Simulation summary

SiBr₂I₂/C54-TiSi₂(111) (Si-terminated) by optB88-vdW//rev-vdW-DF2 (remark: the same calculation in rev-vdW-DF2 missed its lab check) → ΔE_ads (negative for stable adsorption) -0.76 eV, formation energy referenced to gas-phase HBr, SiH₄, HI and H₂ -3.66 eV
CF₂ precursor or reactant on a dried a-SiO₂ film surface with strained, exposed Si and 1.4 free OH/nm², undissociated, 0.69 molecules/nm² by HSE06-D3//r²SCAN+rVV10 (remark: the same calculation in r2SCAN+rVV10 missed its lab check; one small patch, and a learned potential made the glass; the surface is metastable, as it has a lower form; at best metastable, as a reacted form is lower in r2SCAN+rVV10) → binding energy to the surface (negative if bound) -0.38 eV
W(CO)₆ adsorbed on Si(100)-(2×1) with one OH and one H per dimer, all OH on the same side of the row, undissociated, 0.85 molecules/nm² by rev-vdW-DF2//r²SCAN+rVV10 (remark: not checked against measurements) → binding energy to the surface (negative if bound) -0.40 eV
SiMe3(NMe2) adsorbed on chlorinated monoclinic HfO2(-111), with 2.3 terminal Cl and 6.9 bridging Cl per nm², coverage 0.76 per nm², intact by r²SCAN+rVV10 (remark: not checked against measurements) → binding energy to the surface (negative if bound) -0.51 eV
pyrrole adsorbed on bare Co(0001), undissociated, 1.19 molecules/nm² by r²SCAN+rVV10 (remark: this method missed its lab check) → binding energy to the surface (negative if bound) -1.41 eV
N adatom on a bare TiN(100) slab, adsorbate density 0.86 nm^-2 by RPBE (remark: the same calculation in r2SCAN+rVV10 missed its lab check; a bond of the surface opens) → binding energy to the surface (negative if bound) -3.77 eV, E_ads (vs. ½ N₂) 1.30 eV
CH₃C(CH₃)NH on the (111) surface of molybdenum by r²SCAN+rVV10//rev-vdW-DF2 (remark: the same calculation in rev-vdW-DF2 missed its lab check) → ΔE_ads (negative for stable adsorption) -2.34 eV, formation energy (gas-phase references: CH₄, NH₃, H₂) 1.19 eV
enol-Hacac(ads) on pristine RuAl(110), undissociated, 1.00 molecules/nm² by r²SCAN+rVV10 (remark: this method missed its lab check) → binding energy to the surface (negative if bound) -1.89 eV
SiHMe3 adsorbed on hydroxylated monoclinic ZrO2(-111), with 4.5 bridging OH per nm², undissociated, 0.75 molecules/nm² by r²SCAN+rVV10 (remark: not checked against measurements) → binding energy to the surface (negative if bound) -0.70 eV
SiMe2Cl2 adsorbed on bare Ge(100), with buckled dimers (p(2×2)), undissociated, 0.78 molecules/nm² by ωB97M-V//r²SCAN+rVV10 (remark: the same calculation in r2SCAN+rVV10 missed its lab check; at best metastable, as a reacted form is lower in r2SCAN+rVV10) → binding energy to the surface (negative if bound) -0.68 eV
HCHO adsorbed on β-Si3N4(0001) with 6.0 NH2 and 6.0 NH per nm², coverage 0.67 per nm², intact by ωB97M-V//r²SCAN+rVV10 (remark: not checked against measurements; at best metastable, as a reacted form is lower in r2SCAN+rVV10) → binding energy to the surface (negative if bound) -0.37 eV
SeEt2 adsorbed on hydroxylated α-Al2O3(0001), with 15.3 bridging OH per nm², undissociated, 0.73 molecules/nm² by ωB97M-V//r²SCAN+rVV10 (remark: not checked against measurements) → binding energy to the surface (negative if bound) -0.73 eV
PH₃ on Al/Ni-terminated NiAl(110) by r²SCAN+rVV10//rev-vdW-DF2 (remark: the same calculation in rev-vdW-DF2 missed its lab check) → ΔE_ads (negative for stable adsorption) -1.12 eV
ZrCl₄ adsorbed on the clean AlN(10-10) surface, undissociated, 1.08 molecules/nm² by r²SCAN+rVV10 (remark: not checked against measurements) → binding energy to the surface (negative if bound) -5.33 eV
TiCl4 adsorbed on Ru(0001), with a full layer of H in fcc hollows, coverage 0.99 per nm², intact by rev-vdW-DF2 (remark: not checked against measurements) → binding energy to the surface (negative if bound) -0.40 eV
H₂/NiSi(010) (Ni/Si-terminated, axis convention b < a < c) by r²SCAN+rVV10//rev-vdW-DF2 (remark: the same calculation in rev-vdW-DF2 missed its lab check) → ΔE_ads (negative for stable adsorption) -0.20 eV
CH₄ on (2×1) Si₀.₅Ge₀.₅(100) with the dimer dangling bonds saturated by chlorine, one Cl per dimer atom, undissociated, 0.82 molecules/nm² by RPBE-D3//r²SCAN+rVV10 (remark: not checked against measurements; one random arrangement of the alloy) → binding energy to the surface (negative if bound) -0.11 eV
CpH adsorbed on Rh(111) precovered with 7.9 CO per nm², in-plane cell area 1.01 nm² by rev-vdW-DF2 (remark: this method missed its lab check on clean surfaces) → ΔE_ads (negative for stable adsorption) -1.91 eV, shift in adsorption energy vs. the clean surface (positive if weaker) 0.38 eV
MoBr4 adsorbed on Si-terminated hexagonal MoSi2(10-11) by rev-vdW-DF2 (remark: this method missed its lab check; the surface itself rearranges) → ΔE_ads (negative for stable adsorption) -3.29 eV, formation energy referenced to solid Mo and gas-phase HBr and H₂ -4.11 eV